First-principles data

When the 119Sn Mössbauer spectrum of trigonal LaScPd2Sn2 [P-3m1] is calculated with r2SCAN, the isomer shift against CaSnO3 or SnO2 (Sn) is 1.71 mm/s, the quadrupole splitting (Sn) is -0.93 mm/s, the field gradient Vzz (Sn) is 11.2 ×10²¹ V/m² and the field gradient's asymmetry (Sn) is 0.00.
We ran r2SCAN on the 119Sn Mössbauer spectrum of Cu2MnSnSeS3 [Cm] and found that its isomer shift against CaSnO3 or SnO2 (Sn) is 1.71 mm/s, its quadrupole splitting (Sn) is 0.15 mm/s, its field gradient Vzz (Sn) is -1.76 ×10²¹ V/m² and its field gradient's asymmetry (Sn) is 0.28.
When the 119Sn Mössbauer spectrum of orthorhombic Sc5Rh6Sn [Cmmm] is calculated with r2SCAN, the isomer shift against CaSnO3 or SnO2 (Sn) is 1.33 mm/s, the quadrupole splitting (Sn) is -0.11 mm/s, the field gradient Vzz (Sn) is 1.29 ×10²¹ V/m² and the field gradient's asymmetry (Sn) is 0.65.
We ran r²SCAN+rVV10 on the 119Sn Mössbauer spectrum of trigonal Rb2SnAs2S6 [P-3] and found that its isomer shift against CaSnO3 or SnO2 (Sn) is 1.23 mm/s, its quadrupole splitting (Sn) is 0.12 mm/s, its field gradient Vzz (Sn) is -1.46 ×10²¹ V/m² and its field gradient's asymmetry (Sn) is 0.00.
We ran r2SCAN on the 119Sn Mössbauer spectrum of NiPdSn4 [P4/mmm] and found that its isomer shift against CaSnO3 or SnO2 (Sn) is 2.10 mm/s, its quadrupole splitting (Sn) is 0.14 mm/s, its field gradient Vzz (Sn) is -1.51 ×10²¹ V/m² and its field gradient's asymmetry (Sn) is 0.93.
When the 119Sn Mössbauer spectrum of VNi14Sn [P4/mmm] is calculated with r2SCAN, the isomer shift against CaSnO3 or SnO2 (Sn) is 1.24 mm/s, the quadrupole splitting (Sn) is -0.18 mm/s, the field gradient Vzz (Sn) is 2.16 ×10²¹ V/m² and the field gradient's asymmetry (Sn) is 0.00.
We ran r2SCAN on the 119Sn Mössbauer spectrum of Pt9Ga2Sn [P4/mmm] and found that its isomer shift against CaSnO3 or SnO2 (Sn) is 1.49 mm/s, its quadrupole splitting (Sn) is -0.21 mm/s, its field gradient Vzz (Sn) is 2.57 ×10²¹ V/m² and its field gradient's asymmetry (Sn) is 0.00.
We ran r2SCAN on the 119Sn Mössbauer spectrum of monoclinic LaGa3SnS7 [P21/c] and found that its isomer shift against CaSnO3 or SnO2 (Sn) is 3.77 mm/s, its quadrupole splitting (Sn) is 0.70 mm/s, its field gradient Vzz (Sn) is -8.47 ×10²¹ V/m² and its field gradient's asymmetry (Sn) is 0.06.
When the 119Sn Mössbauer spectrum of rhombohedral Ti2SnP [R3m] is calculated with r2SCAN, the isomer shift against CaSnO3 or SnO2 (Sn) is 2.06 mm/s, the quadrupole splitting (Sn) is 2.05 mm/s, the field gradient Vzz (Sn) is -24.7 ×10²¹ V/m² and the field gradient's asymmetry (Sn) is 0.00.
We ran r2SCAN on the 119Sn Mössbauer spectrum of Y2RhSn [P4/mmm] and found that its isomer shift against CaSnO3 or SnO2 (Sn) is 2.06 mm/s, its quadrupole splitting (Sn) is 1.40 mm/s, its field gradient Vzz (Sn) is -16.9 ×10²¹ V/m² and its field gradient's asymmetry (Sn) is 0.00.
When the 119Sn Mössbauer spectrum of hexagonal ScPtSn [P-62m] is calculated with r2SCAN, the isomer shift against CaSnO3 or SnO2 (Sn) is 1.56 mm/s, the quadrupole splitting (Sn) is 0.71 mm/s, the field gradient Vzz (Sn) is -8.12 ×10²¹ V/m² and the field gradient's asymmetry (Sn) is 0.54.
We ran r2SCAN on the 119Sn Mössbauer spectrum of In5Ga2Sn [P-1] and found that its isomer shift against CaSnO3 or SnO2 (Sn) is 2.62 mm/s, its quadrupole splitting (Sn) is 0.78 mm/s, its field gradient Vzz (Sn) is -9.37 ×10²¹ V/m² and its field gradient's asymmetry (Sn) is 0.10.
When the 119Sn Mössbauer spectrum of monoclinic Sc2SnPo4 [C2/m] is calculated with r²SCAN+rVV10, the isomer shift against CaSnO3 or SnO2 (Sn) is 3.65 mm/s, the quadrupole splitting (Sn) is -0.10 mm/s, the field gradient Vzz (Sn) is 1.17 ×10²¹ V/m² and the field gradient's asymmetry (Sn) is 0.32.
When the 119Sn Mössbauer spectrum of monoclinic Zr2NiSn [P21/m] is calculated with r2SCAN, the isomer shift against CaSnO3 or SnO2 (Sn) is 1.72 mm/s, the quadrupole splitting (Sn) is -0.68 mm/s, the field gradient Vzz (Sn) is 7.89 ×10²¹ V/m² and the field gradient's asymmetry (Sn) is 0.50.
We ran r²SCAN+rVV10 on the 119Sn Mössbauer spectrum of orthorhombic CaAu2SnS4 [I222] and found that its isomer shift against CaSnO3 or SnO2 (Sn) is 1.46 mm/s, its quadrupole splitting (Sn) is 0.34 mm/s, its field gradient Vzz (Sn) is -3.95 ×10²¹ V/m² and its field gradient's asymmetry (Sn) is 0.57.
When the 119Sn Mössbauer spectrum of NaSnN [P63mc] is calculated with r²SCAN+rVV10, the isomer shift against CaSnO3 or SnO2 (Sn) is 1.96 mm/s, the quadrupole splitting (Sn) is 1.80 mm/s, the field gradient Vzz (Sn) is -21.7 ×10²¹ V/m² and the field gradient's asymmetry (Sn) is 0.00.
We ran r2SCAN on the 119Sn Mössbauer spectrum of tetragonal ScRuSn4 [I4/mcm] and found that its isomer shift against CaSnO3 or SnO2 (Sn) is 2.12 mm/s, its quadrupole splitting (Sn) is 0.91 mm/s, its field gradient Vzz (Sn) is -10.9 ×10²¹ V/m² and its field gradient's asymmetry (Sn) is 0.25.
When the 119Sn Mössbauer spectrum of Sc6SnSb2Se3 [C2/m] is calculated with r2SCAN, the isomer shift against CaSnO3 or SnO2 (Sn) is 1.92 mm/s, the quadrupole splitting (Sn) is 0.30 mm/s, the field gradient Vzz (Sn) is -3.58 ×10²¹ V/m² and the field gradient's asymmetry (Sn) is 0.22.
We ran r²SCAN+rVV10 on the 119Sn Mössbauer spectrum of rhombohedral Ag4Sn2Te5 [R-3m] and found that its isomer shift against CaSnO3 or SnO2 (Sn) is 3.33 mm/s, its quadrupole splitting (Sn) is -0.08 mm/s, its field gradient Vzz (Sn) is 0.99 ×10²¹ V/m² and its field gradient's asymmetry (Sn) is 0.00.
We ran r²SCAN+rVV10 on the 119Sn Mössbauer spectrum of monoclinic BiSnSe3 [P21/m] and found that its isomer shift against CaSnO3 or SnO2 (Sn) is 2.73 mm/s, its quadrupole splitting (Sn) is 0.10 mm/s, its field gradient Vzz (Sn) is 1.09 ×10²¹ V/m² and its field gradient's asymmetry (Sn) is 0.98.
When the 119Sn Mössbauer spectrum of Ca6Sn2O [Fm-3m] is calculated with r2SCAN, the isomer shift against CaSnO3 or SnO2 (Sn) is 1.70 mm/s and the quadrupole splitting (Sn) is 0.00 mm/s.
We ran r2SCAN on the 119Sn Mössbauer spectrum of monoclinic Sr5Sn2 [C2/c] and found that its isomer shift against CaSnO3 or SnO2 (Sn) is 1.90 mm/s, its quadrupole splitting (Sn) is -0.39 mm/s, its field gradient Vzz (Sn) is 4.67 ×10²¹ V/m² and its field gradient's asymmetry (Sn) is 0.26.
We ran r2SCAN on the 119Sn Mössbauer spectrum of hexagonal Zr5Sn3C [P63/mcm] and found that its isomer shift against CaSnO3 or SnO2 (Sn) is 1.73 mm/s, its quadrupole splitting (Sn) is 1.39 mm/s, its field gradient Vzz (Sn) is -15.3 ×10²¹ V/m² and its field gradient's asymmetry (Sn) is 0.78.
We ran r2SCAN on the 119Sn Mössbauer spectrum of tetragonal LaNi2GaSn [P4/nmm] and found that its isomer shift against CaSnO3 or SnO2 (Sn) is 1.72 mm/s, its quadrupole splitting (Sn) is -0.22 mm/s, its field gradient Vzz (Sn) is 2.69 ×10²¹ V/m² and its field gradient's asymmetry (Sn) is 0.00.